[PBEsol] AlIn5Pt3 (space group P3m1), -0.5% [0001] uniaxial strain: DOS within ~0.2 eV of E_F = 0.380 states/eV per atom, σ (uniaxial, tension positive) = -0.516 GPa
[PBE] Zn2EuNa (space group P4/mmm), at p = 2 GPa: average volume per atom = 23.1 Å³/atom